First-principles data

Within vdW-DF2, SiH2(NEt2)2 adsorbed on bare cubic TaN(100), distorted (coverage 0.65 per nm², intact) (remark: the thin slab distorts; the surface is metastable, as it has a lower form) is found to have a shortest bond from adsorbate Si to surface N of 1.77 Å. N on C's site next to a vacancy of Si in 4H-SiC (space group P63mc) (4H polytype, charge -1, spin 1, on the hexagonal site of C and the quasi-cubic site of Si, about Cs symmetry, nucleus: Si with 4 C at 1.82 to 1.90 Å, 1.82 Å from the atom with the most spin, mean of 2 alike, the higher in isotropic coupling's size of 2 such) was studied in r²SCAN on HSE06 geometries (remark: the isotropic part lacks core polarization), where its isotropic ²⁹Si hyperfine coupling a equals 13.9 MHz and its axial ²⁹Si hyperfine coupling b (A∥ = a + 2b) equals -0.30 MHz. Within CCSD(T)//PBE0-D3(BJ), the gas-phase reaction SeH(NEtMe) → SeH2 + MeN=CHMe (remark: not checked against measurements) is found to have a reaction enthalpy at 298 K of 0.2 kJ/mol. HfCl4 adsorbed on a full inhibitor layer of acetic acid (bound by AcOH + OH* → C2H3O2* + H2O; 3.4 per nm²), less one molecule per cell, on a-SiO₂ with an OH site density of 4.1 sites/nm² (simulation cell cross-section 1.45 nm²) was studied in rev-vdW-DF2//r²SCAN+rVV10 (remark: not checked against measurements; one patch of a glass that a learned potential made; the slab has a lower form), where its molecular adsorption energy (negative if bound) equals -1.01 eV.